DFT results

magnesium difluoride in P63/mmc was studied in DFT (PBE), where its net spin moment equals 0.00 Bohr magnetons per atom. Within DFT (PBE), RbLuSe2 (rubidium lutetium selenide) in R-3m is found to have a net spin moment of 0.00 Bohr magnetons per atom. SrAgSi3 in I4mm was studied in r2SCAN meta-GGA, where its net spin moment equals 0.00 Bohr magnetons per atom. Ba2MgS2F2 in I-4m2 was studied in r2SCAN meta-GGA, where its net spin moment equals 0.00 Bohr magnetons per atom. Li3TlSnSe4 (lithium thallium tin selenide) in P-43m was studied in r2SCAN meta-GGA, where its net spin moment equals 0.00 Bohr magnetons per atom. Within r2SCAN meta-GGA, CoAlB (cobalt aluminum boride) in P4/nmm is found to have a net spin moment of 0.00 Bohr magnetons per atom. hexagonal lithium strontium orthophosphate was studied in r2SCAN meta-GGA, where its net spin moment equals 0.00 Bohr magnetons per atom. LaGdO3 in P3m1 was studied in r2SCAN meta-GGA, where its net spin moment equals 0.00 Bohr magnetons per atom. BeB2O4 in R-3 was studied in r2SCAN meta-GGA, where its net spin moment equals 0.00 Bohr magnetons per atom. Within r2SCAN+rVV10, In3GaBr4 (indium gallium bromide) in Pmm2 is found to have a net spin moment of 0.00 Bohr magnetons per atom. Sr2ZnMoO6 (strontium zinc molybdenum oxide) in I4/m was studied in r2SCANh, where its net spin moment equals 0.00 Bohr magnetons per atom. LiWO3 in R3c was studied in r2SCAN meta-GGA, where its net spin moment equals 0.00 Bohr magnetons per atom. manganese(II) carbonate in R3 was studied in r2SCAN+U, where its net spin moment equals 0.00 Bohr magnetons per atom. copper(II) pyroarsenate in C2/m was studied in DFT (PBEsol), where its net spin moment equals 0.00 Bohr magnetons per atom. Within HSE06 hybrid DFT, CaHgF4 (calcium mercury fluoride) in Cmmm is found to have a net spin moment of 0.00 Bohr magnetons per atom. potassium tetrafluoroferrate(III) in Cmcm was studied in r2SCAN+U, where its net spin moment equals 0.00 Bohr magnetons per atom. Within r2SCAN+D4, Cl2 F3 H1 P2 in P1 is found to have a net spin moment of 0.00 Bohr magnetons per atom. Within r2SCAN+U, Li3Ni8Si4O20 in P-1 (remark: the magnetic order is undecided) is found to have a net spin moment of 0.31 Bohr magnetons per atom. Within r2SCAN+U, BaCrF4 (barium chromium fluoride) in C2/m is found to have a net spin moment of 0.00 Bohr magnetons per atom. Within DFT (PBE), HfNbV4 intermetallic in F-43m is found to have a net spin moment of 0.00 Bohr magnetons per atom. Zr2Ir2In intermetallic in P4/mbm was studied in r2SCAN meta-GGA, where its net spin moment equals 0.00 Bohr magnetons per atom. LaNi12B6 (lanthanum nickel boride) in R-3m was studied in DFT (PBE), where its net spin moment equals 0.00 Bohr magnetons per atom. MnFeO3 in R-3 was studied in r2SCAN meta-GGA, where its net spin moment equals 0.20 Bohr magnetons per atom. Sillén-type BaBiO2Br was studied in HSEsol, where its net spin moment equals 0.00 Bohr magnetons per atom. Within r2SCAN meta-GGA, SrCrSb in Pnma is found to have a net spin moment of 0.00 Bohr magnetons per atom. Within r2SCAN+rVV10, Bi2 Br4 O2 Pt1 in P21/m is found to have a net spin moment of 0.00 Bohr magnetons per atom. Within r2SCAN+D4, 1T-titanium(IV) selenide is found to have a net spin moment of 0.00 Bohr magnetons per atom. Within vdW-DF-cx, Ag1 Br3 Ge1 in R3c is found to have a net spin moment of 0.00 Bohr magnetons per atom. La4Cu3RuO12 in P-1 was studied in r2SCAN meta-GGA, where its net spin moment equals 0.15 Bohr magnetons per atom. Cs2MnVF6 in P4/mmm was studied in r2SCAN+U, where its net spin moment equals 0.00 Bohr magnetons per atom. Within r2SCAN+rVV10, Bi1 Br3 O3 Y2 in C2/m is found to have a net spin moment of 0.00 Bohr magnetons per atom. WMnSi (tungsten manganese silicide) in Cmcm was studied in r2SCAN meta-GGA, where its net spin moment equals 0.00 Bohr magnetons per atom.